Simulation summary

O(2×1)/Mo(110) with threefold-hollow adsorption at θ_O = 0.5, surface Mo atom (bonded to H, O and 10 Mo; 1.1 Å below the adsorbate-free surface's top heavy atom) beside the adsorbed product of the step N2H4 → NHNH2* + H* (N2H4 dissociates at a bond to H), coverage 0.89 per nm² / PBEsol ΔSCF on r²SCAN+rVV10 geometries (remark: the product may have lower forms) / core-level Mo 3d5/2 binding energy (from the Fermi level, calibrated to one measured line): 228.04 eV / core-level Mo 3d5/2 binding-energy shift (relative to the substrate's own line): 0.15 eV